Rb2SeF4Br2 [I4/mmm, tetragonal], neutral Se self-interstitial, 36-atom cell, μ_i = μ_i(pure element) | r2SCAN+D3(BJ)-ATM | E_f: 1.12 eV
Ni5Ga2Sb [I4/mmm, tetragonal], neutral Sb-on-Ga antisite, 32-atom cell, μ_i = μ_i(pure element) | PET-OMat-S (machine-learned potential) | E_f: 1.53 eV
TaVB3 [Cmcm, orthorhombic], neutral vanadium vacancy, 50-atom cell, μ_i = μ_i(pure element) | PET-MAD-S 1.6 (machine-learned potential) | E_f: 4.06 eV
MoPt2SiGe2 [Pmc21, orthorhombic], neutral Ge vacancy (next to 2 Ge, 1 Mo and 5 Pt), 24-atom cell, μ_i = μ_i(pure element) | PBEsol | E_f: 2.39 eV
RaFeTeO6 [P312], neutral F interstitial, 27-atom cell, from the pure elements | PBEsol | E_f: -1.54 eV
NiRe2O8 [P-3m1, trigonal], neutral Ni-on-Re antisite, 33-atom cell, μ_i = μ_i(pure element) | r2SCAN (remark: doubtful: it includes the strain energy of another functional's geometry) | E_f: 10.17 eV
LiBa4Ta3O12 [Im-3m, cubic], neutral Ta vacancy, 40-atom cell, μ_i = μ_i(pure element) | PBEsol | E_f: 16.67 eV
Tl2ZnI4 [P21], neutral Tl vacancy (site 1 of 2), 28-atom cell, from the pure elements | PBEsol | E_f: 1.95 eV
PuPt2 [Fd-3m, cubic], neutral Pu vacancy, platinum-rich, 24 atoms/cell | PBEsol | E_f: 0.21 eV
CuGaSiSe4 [I-4, tetragonal], neutral Cu vacancy, 35-atom cell, μ_i = μ_i(pure element) | SevenNet-0 (machine-learned potential) | E_f: 0.34 eV
TiWMoAl [F-43m, cubic], neutral Al vacancy, 32-atom cell, μ_i = μ_i(pure element) | r2SCAN | E_f: 2.05 eV
Ti3Nb2Al2C3 [R-3m, rhombohedral], neutral C self-interstitial, 40-atom cell, μ_i = μ_i(pure element) | PBEsol | E_f: 1.38 eV